Simulation summary

We ran DFT (LDA) on Ag$_\text{Zn}$ in ZnGeO$_3$ ilmenite (1 out of 8) and found that its net spin moment of the cell is 1 μB and its largest spin moment on one atom is 0.400 μB.

We ran DFT (r2SCAN) on a neutral In interstitial in Sc2YInO6 (R3) (40-atom cell) and found that its net spin moment of the cell is 1 μB and its largest spin moment on one atom is 0.081 μB.

When a neutral Ba vacancy (site 2 of 2) in Ba2YInTe5 (P21) (36-atom cell) is calculated with HSE03 (remark: doubtful), the net spin moment of the cell is 1.998 μB.

We ran DFT (LDA) on a neutral O vacancy in WO3 (Pm-3m) (32-atom cell) (remark: doubtful: the moment doesn't fit the electron count, so bands are partly filled on this k-mesh) and found that its net spin moment of the cell is 0.504 μB and its largest spin moment on one atom is 0.090 μB.

We ran DFT (PBE) on Sb$_\text{S}$ in a sheet of GeS (Sb doping level: 6.25%) (remark: doubtful) and found that its net spin moment of the cell is 0.500 μB and its largest spin moment on one atom is 0.059 μB.

We ran PBE+D3 on neutral H$_\text{i}$ in CsHgF$_3$ (P4/mmm) (biaxial ε$_∥$ = +2% on (001), 30 atoms/cell) and found that its net spin moment of the cell is 1 μB and its largest spin moment on one atom is 0.893 μB.

When Cd$_\text{Mg}$ in Mg$_2$VBr$_6$ (P$\bar{3}$1m) (1 out of 6) is calculated with DFT (PBEsol), the net spin moment of the cell is 9.001 μB and the largest spin moment on one atom is 2.577 μB.

When Zr substituting for Sc in YScTa2O8 (P2) (1 in 4) is calculated with r²SCAN+rVV10, the net spin moment of the cell is 1 μB and the largest spin moment on one atom is 0.061 μB.

We ran WC on N$_\text{O}$ in MgZnO$_2$ (R$\bar{3}$m) (1 out of 14) and found that its net spin moment of the cell is 1 μB and its largest spin moment on one atom is 0.479 μB.

When Ga$_\text{Si}$ in a sheet of Si$_2$CO$_2$ (1 out of 8) is calculated with DFT (PBEsol) (remark: doubtful), the net spin moment of the cell is 0.229 μB and the largest spin moment on one atom is 0.026 μB.

We ran PBE+D3(BJ) on Bi$_\text{Te}$ in W$_2$Se$_3$Te (P3m1) (1 out of 4) (remark: doubtful: the moment doesn't fit the electron count, so bands are partly filled on this k-mesh) and found that its net spin moment of the cell is 0.698 μB and its largest spin moment on one atom is 0.088 μB.

When Ni$_\text{Zn}$ (site 2 of 2) in MgCd$_3$Zn$_4$O$_8$ (P3m1) (Ni doping level: 25%) is calculated with PBE+U, the net spin moment of the cell is 2 μB and the largest spin moment on one atom is 1.793 μB.

When N$_\text{O}$ (site 1 of 4) in ZrTiO$_4$ (C2/m) (1 out of 24) is calculated with PBE+U, the net spin moment of the cell is 1 μB and the largest spin moment on one atom is 0.640 μB.

We ran DFT (PBEsol) on vanadium substituting for Ti in TiS$_2$ (I4$_1$/amd) (1 out of 8) (remark: doubtful) and found that its net spin moment of the cell is 0.329 μB and its largest spin moment on one atom is 0.272 μB.

When a neutral Rb vacancy in rock-salt RbI (Fm-3m) (32-atom cell) is calculated with DFT (PBE), the net spin moment of the cell is 0.963 μB and the largest spin moment on one atom is 0.068 μB.

We ran r²SCAN+D3(BJ) on F$_\text{O}$ (2-fold site) in Na$_3$NO$_3$ (I4cm) (F doping level: 8.33%) and found that its net spin moment of the cell is 1 μB and its largest spin moment on one atom is 0.555 μB.